[r2SCAN+rVV10] K2ScSbTeS3 (Pm) (remark: doubtful: it includes the strain energy of another functional's geometry): E_form = -1.3 eV per atom
[DFT (r2SCAN)] ScPt2Sn (I4/mmm): E_form = -0.9 eV per atom
[hybrid DFT (HSE06)] Al2CaO4 (P21/m): E_form = -3.2 eV per atom; vs measured: Al2CaO4 (orthorhombic): formation enthalpy = -2326 kJ/mol
[vdW-DF3-opt2] Ag5AsY (P4/mmm) (remark: doubtful: it includes the strain energy of another functional's geometry): E_form = 0.0 eV per atom
[SevenNet-0 (machine-learned potential)] YZn3As3 (P63/mmc): E_form = -0.5 eV per atom
[DFT (r2SCAN)] Cd2RuTi3 (P4/mmm): E_form = -0.2 eV per atom
[hybrid DFT (HSE06)] AsNbZr (P4/nmm) (remark: doubtful: it includes the strain energy of another functional's geometry): E_form = -1.0 eV per atom
[DFT (r2SCAN)] AuFO2Sr2 (R-3m): E_form = -2.6 eV per atom
[MACE-MPA-0 (machine-learned potential)] Ga2HfLaPd2 (P-3m1): E_form = -0.8 eV per atom
[DFT-PBEsol] Cu2HgPbTe4 (I-42m): E_form = -0.1 eV per atom
[PET-MAD-S 1.6 (machine-learned potential)] Ir2MgSc3 (P4/mmm): E_form = -0.8 eV per atom
[r2SCAN+rVV10] Cd2Hg3Te8Zn3 (P3m1): E_form = -0.4 eV per atom
[DFT (LDA)] Al2KRbSi2 (P4mm): E_form = -0.1 eV per atom
[MACE-MPA-0 (machine-learned potential)] Fe5Ru (C2/m): E_form = 0.1 eV per atom
[MS-PBEl] BaPt4Zn (F-43m): E_form = -0.4 eV per atom
[DFT-PBEsol] AgCeO (P4/nmm): E_form = -1.9 eV per atom